First-principles data

Ba7In2Se6F8 (C2/m) / DFT-r2SCAN / shear modulus of elasticity: 19.9 GPa / elastic modulus: 51.5 GPa / Poisson coefficient: 0.30 / mass density: 5.41 g/cm^3 / bulk modulus: 41.5 GPa / universal anisotropy: 0.92
CuMnSnS4 (Imma) / DFT-r2SCAN / shear modulus of elasticity: 29.5 GPa / elastic modulus: 78.9 GPa / Poisson coefficient: 0.34 / mass density: 4.50 g/cm^3 / bulk modulus: 80.7 GPa / universal anisotropy: 2.2
Ca2TaIr3 (P63/mmc) / DFT-r2SCAN / shear modulus of elasticity: 61.2 GPa / elastic modulus: 163 GPa / Poisson coefficient: 0.33 / mass density: 12.5 g/cm^3 / bulk modulus: 161 GPa / universal anisotropy: 0.60
orthorhombic dicalcium silicide (Pnma) / DFT-r2SCAN / shear modulus of elasticity: 24.2 GPa / elastic modulus: 60.1 GPa / Poisson coefficient: 0.24 / mass density: 2.18 g/cm^3 / bulk modulus: 38.2 GPa / universal anisotropy: 0.29; vs expt.: density 2.17 g/cm³ (PbCl2 type)
Ba2RhIr3Sn4 (P-4m2) / DFT-r2SCAN / shear modulus of elasticity: 28.1 GPa / elastic modulus: 77.1 GPa / Poisson coefficient: 0.37 / mass density: 10.2 g/cm^3 / bulk modulus: 102 GPa / universal anisotropy: 0.43
Ca3Ni4Al7 (C2/m) / DFT-r2SCAN / shear modulus of elasticity: 45.0 GPa / elastic modulus: 115 GPa / Poisson coefficient: 0.27 / mass density: 3.77 g/cm^3 / bulk modulus: 83.6 GPa / universal anisotropy: 0.54
Hf2AgZn2 (P4/mbm) / DFT-r2SCAN / shear modulus of elasticity: 61.6 GPa / elastic modulus: 159 GPa / Poisson coefficient: 0.29 / mass density: 11.1 g/cm^3 / bulk modulus: 125 GPa / universal anisotropy: 1.3
Sr3Zn4Si2 (C2/m) / DFT-r2SCAN / shear modulus of elasticity: 29.8 GPa / elastic modulus: 74.1 GPa / Poisson coefficient: 0.24 / mass density: 4.42 g/cm^3 / bulk modulus: 45.0 GPa / universal anisotropy: 1.5
Ca2NiPd3Ge4 (P-4m2) / DFT-r2SCAN / shear modulus of elasticity: 27.5 GPa / elastic modulus: 75.5 GPa / Poisson coefficient: 0.37 / mass density: 6.81 g/cm^3 / bulk modulus: 98.7 GPa / universal anisotropy: 0.72
Cu3Si (tricopper silicide) (Imm2) / DFT-r2SCAN / shear modulus of elasticity: 62.8 GPa / elastic modulus: 167 GPa / Poisson coefficient: 0.33 / mass density: 7.78 g/cm^3 / bulk modulus: 162 GPa / universal anisotropy: 0.22
Zr2Te2Se (P-3m1) / r2SCAN+rVV10 / shear modulus of elasticity: 22.2 GPa / elastic modulus: 56.3 GPa / Poisson coefficient: 0.27 / mass density: 6.43 g/cm^3 / bulk modulus: 38.1 GPa / universal anisotropy: 1.4
Sr3In4 (Immm) / DFT-r2SCAN / shear modulus of elasticity: 21.6 GPa / elastic modulus: 52.4 GPa / Poisson coefficient: 0.21 / mass density: 5.12 g/cm^3 / bulk modulus: 27.2 GPa / universal anisotropy: 1.4
BaCaNi4Ge2 (P-6m2) / DFT-r2SCAN / shear modulus of elasticity: 32.6 GPa / elastic modulus: 86.0 GPa / Poisson coefficient: 0.32 / mass density: 6.10 g/cm^3 / bulk modulus: 74.7 GPa / universal anisotropy: 3.4
CrCoAl12 (Amm2) / DFT-r2SCAN / shear modulus of elasticity: 67.4 GPa / elastic modulus: 167 GPa / Poisson coefficient: 0.24 / mass density: 3.44 g/cm^3 / bulk modulus: 108 GPa / universal anisotropy: 0.29
Nb5As4 (I4/m) / DFT-r2SCAN / shear modulus of elasticity: 67.1 GPa / elastic modulus: 169 GPa / Poisson coefficient: 0.26 / mass density: 7.46 g/cm^3 / bulk modulus: 116 GPa / universal anisotropy: 0.68
ordered Hf0.5Zr0.5V2 (F222) / DFT-r2SCAN / shear modulus of elasticity: 34.0 GPa / elastic modulus: 92.8 GPa / Poisson coefficient: 0.36 / mass density: 7.70 g/cm^3 / bulk modulus: 112 GPa / universal anisotropy: 0.60